Computed values

1. MnNiAs6 [C2/m]: r²SCAN density of states at the Fermi level 0.42 per eV per atom